Computed values

r²SCAN+rVV10 gives NbCl₅/(2×2)-O/Ru(0001) with a quarter monolayer of hcp-site O (coverage 0.99 per nm², intact) (remark: not checked against measurements) an energy of adsorption, negative when adsorption is favorable of -3.39 eV.

r²SCAN+rVV10 predicts that β-phase Si₃N₄(10-10) with 4.5 NH₂ and 4.5 NH per square nanometre and NH₃ adsorbed on it (coverage 0.76 per nm², intact) (remark: not checked against measurements) has an energy of adsorption, negative when adsorption is favorable of -0.40 eV.

rev-vdW-DF2 gives SiH₃Cl on Ir(111) (remark: this method missed its lab check; some starts fell apart, so it may be short-lived) an E_ad (negative = bound) of -0.44 eV and a formation energy relative to SiH₄(g), HCl(g) and H₂(g) of -1.19 eV.

r²SCAN+rVV10 gives SiH3(NMe2) adsorbed on hydroxylated monoclinic ZrO2(-111), with 4.5 bridging OH per nm² (coverage 0.75 per nm², intact) (remark: not checked against measurements; a bond of the surface opens) an energy of adsorption, negative when adsorption is favorable of -1.89 eV.

RPBE-D3//r²SCAN+rVV10 gives atomic N adsorbed on bare bixbyite Y2O3(111) (coverage 0.52 per nm²) (remark: not checked against measurements) an energy of adsorption, negative when adsorption is favorable of -1.99 eV and an adsorption energy using one-half the total energy of free N₂ as the zero of 3.06 eV.

RPBE-D3//r²SCAN+rVV10 gives atomic H adsorbed on bare bixbyite In2O3(111) (coverage 0.56 per nm²) (remark: not checked against measurements; a self-trapped state could be lower; the gap nearly closes, so it's sensitive to the cell and method) an energy of adsorption, negative when adsorption is favorable of -3.46 eV and an adsorption energy using one-half the total energy of free H₂ as the zero of -1.18 eV.

RPBE gives CH₃ adsorbate on a clean NiAl(110) substrate (coverage 1.08 per nm², intact) (remark: the same calculation in r2SCAN+rVV10 missed its lab check) an energy of adsorption, negative when adsorption is favorable of -1.18 eV.

r²SCAN+rVV10 gives GeCl₂/hydroxylated α-Al₂O₃(0001), bridging OH density 15.3 nm⁻² (coverage 0.73 per nm², intact) (remark: not checked against measurements) an energy of adsorption, negative when adsorption is favorable of -1.56 eV.

RPBE//rev-vdW-DF2 gives Al(CH3CH(CH2)CH3)2(EtCp) adsorbed on Al/Ir-terminated IrAl(110) (remark: the same calculation in rev-vdW-DF2 missed its lab check) an E_ad (negative = bound) of -0.51 eV and an E_form (ref. Al(s), CH₄(g), H₂(g)) of 13.97 eV.

rev-vdW-DF2//r²SCAN+rVV10 gives MoCl₅ adsorbed on α-cristobalite SiO₂(101) with 2.4 –OSi(CH3)3 and 2.4 –OH per nm² (coverage 0.61 per nm², intact) (remark: not checked against measurements; distant slab atoms move, so it may depend on the cell's size; one of several forms of this termination) an energy of adsorption, negative when adsorption is favorable of -0.57 eV.

RPBE//rev-vdW-DF2 predicts that HF adsorbed on the Al-terminated Al₃Ti(110) surface (remark: the same calculation in rev-vdW-DF2 missed its lab check) has an E_ad (negative = bound) of -0.14 eV.

HSE06-D3//r²SCAN+rVV10 gives (3-aminopropyl)triethoxysilane adsorbed on Si(100)-(2×1), with one Cl on each dimer atom (coverage 0.42 per nm², intact) (remark: not checked against measurements) an energy of adsorption, negative when adsorption is favorable of -0.95 eV.

ωB97M-V//r²SCAN+rVV10 predicts that AsH3 adsorbed on bare Cu2O(111) (coverage 0.81 per nm², intact) (remark: not checked against measurements; distant slab atoms move, so it may depend on the cell's size; the surface is metastable, as it has a lower form) has an energy of adsorption, negative when adsorption is favorable of -1.40 eV.

r²SCAN+rVV10//rev-vdW-DF2 predicts that HI adsorbed on the Si-terminated NbSi₂(10-12) surface (remark: the same calculation in rev-vdW-DF2 missed its lab check) has an E_ad (negative = bound) of -0.39 eV.

HSE06-D3//r²SCAN+rVV10 predicts that SiH₃(NiPr₂) adsorbed on the clean anatase TiO₂(101) surface (coverage 0.86 per nm², intact) (remark: not checked against measurements) has an energy of adsorption, negative when adsorption is favorable of -1.06 eV.

HSE06-D3//r²SCAN+rVV10 gives SiMe2(NMe2)2 adsorbed on hydroxylated wurtzite ZnO(10-10), with 3.0 terminal OH, 3.0 bridging OH and 3.0 H2O per nm² (coverage 0.75 per nm², intact) (remark: not checked against measurements) an energy of adsorption, negative when adsorption is favorable of -0.79 eV.

HSE06-D3//r²SCAN+rVV10 gives atomic F adsorbed on fluorinated β-Ga2O3(010), with 2.9 terminal F and 8.7 bridging F per nm² (coverage 0.73 per nm²) (remark: not checked against measurements; the surface is metastable, as it has a lower form; a bond of the surface opens) an energy of adsorption, negative when adsorption is favorable of -1.27 eV and an adsorption energy using one-half the total energy of free F₂ as the zero of -0.50 eV.

r²SCAN+rVV10//rev-vdW-DF2 gives atomic Cl adsorbed on Al-terminated θ-CuAl2(001) precovered with 8.2 Cl per nm² (1.46 nm² cell) (remark: the same calculation in rev-vdW-DF2 missed its lab check on clean surfaces; the surface itself rearranges) an E_ad (negative = bound) of -3.21 eV and an adsorption energy relative to that on the clean surface (positive = destabilized) of 0.70 eV.

optB88-vdW//rev-vdW-DF2 gives CH₄* on Si-terminated C54-TiSi₂(111) (remark: the same calculation in rev-vdW-DF2 missed its lab check) an E_ad (negative = bound) of -0.17 eV.

r²SCAN+rVV10//rev-vdW-DF2 predicts that atomic Cl adsorbed on Mo(321) precovered with 7.2 Cl per nm² (1.11 nm² cell) (remark: the same calculation in rev-vdW-DF2 missed its lab check on clean surfaces) has an E_ad (negative = bound) of -4.10 eV and an adsorption energy relative to that on the clean surface (positive = destabilized) of 0.80 eV.

rev-vdW-DF2 predicts that AsH2(tBu) adsorbed on bare Cu(111) (coverage 1.14 per nm², intact) (remark: the same calculation in r2SCAN+rVV10 missed its lab check) has an energy of adsorption, negative when adsorption is favorable of -0.99 eV.

HSE06-D3//r²SCAN+rVV10 gives PH3 adsorbed on bare monoclinic HfO2(-111) (coverage 0.76 per nm², intact) (remark: not checked against measurements) an energy of adsorption, negative when adsorption is favorable of -0.86 eV.

r²SCAN+rVV10//rev-vdW-DF2 gives atomic Br adsorbed on Si-terminated tetragonal MoSi2(112) precovered with 12.1 O per nm² (1.24 nm² cell) (remark: the same calculation in rev-vdW-DF2 missed its lab check on clean surfaces; the surface itself rearranges; the layer has a lower arrangement that the search missed; may include a further rebuilding of the surface) an E_ad (negative = bound) of -2.87 eV and an adsorption energy relative to that on the clean surface (positive = destabilized) of 0.49 eV.

r²SCAN+rVV10//rev-vdW-DF2 predicts that SiF₂ adsorbate on Ni-terminated δ-Ni₂Si(100) (lattice axes b < a < c) (remark: the same calculation in rev-vdW-DF2 missed its lab check) has an E_ad (negative = bound) of -2.73 eV and a formation energy relative to HF(g), SiH₄(g) and H₂(g) of -3.59 eV.

r²SCAN+rVV10//rev-vdW-DF2 gives adsorbed SiF₄ on the Ru/Si-terminated (110) surface of CsCl-type RuSi (remark: the same calculation in rev-vdW-DF2 missed its lab check) an E_ad (negative = bound) of -0.27 eV and a formation energy relative to HF(g), SiH₄(g) and H₂(g) of -5.81 eV.

vdW-DF2 predicts that Hf(MeCp)2Me(OMe) adsorbed on W(110), with half a layer of O in threefold hollows (2×1) (coverage 0.59 per nm², intact) (remark: not checked against measurements; at best metastable, as a reacted form is lower in r2SCAN+rVV10) has an energy of adsorption, negative when adsorption is favorable of -0.82 eV.

r²SCAN+rVV10//rev-vdW-DF2 gives Ti(N(CH3)2)4 adsorbed on Al-terminated γ-TiAl(110) (remark: the same calculation in rev-vdW-DF2 missed its lab check; the slab's lower magnetic state isn't used) an E_ad (negative = bound) of -1.76 eV and a formation energy taking Ti(s), CH₄(g), NH₃(g) and H₂(g) as the reference states of 4.92 eV.

rev-vdW-DF2 gives atomic F adsorbed on Si-terminated ZrSi2(021) (axes c < a < b) (remark: this method missed its lab check) an E_ad (negative = bound) of -5.38 eV and a formation energy relative to HF(g) and H₂(g) of -1.48 eV.

ωB97M-V//r²SCAN+rVV10 gives SiMe3(NMe2) adsorbed on bare MgO(100) (coverage 0.71 per nm², intact) (remark: not checked against measurements) an energy of adsorption, negative when adsorption is favorable of -0.94 eV.

rev-vdW-DF2 predicts that CH3I adsorbed on Si-terminated TiSi(210) (axes b < c < a) (remark: this method missed its lab check) has an E_ad (negative = bound) of -0.93 eV and a formation energy relative to CH₄(g), HI(g) and H₂(g) of -0.27 eV.

r²SCAN+rVV10 gives O3 adsorbed on bare Rh(111) (coverage 1.01 per nm², intact) (remark: this method missed its lab check; at best metastable, as a reacted form is lower in r2SCAN+rVV10) an energy of adsorption, negative when adsorption is favorable of -3.17 eV.

rev-vdW-DF2//r²SCAN+rVV10 gives NH₃ adsorbed on GaN(0001) with OH on 3/4 of the top Ga atoms and H₂O on the remaining 1/4 (coverage 0.95 per nm², intact) (remark: not checked against measurements; the slab has an unscreened polarization field; the surface is metastable, as it has a lower form; at best metastable, as a reacted form is lower in r2SCAN+rVV10) an energy of adsorption, negative when adsorption is favorable of -0.60 eV.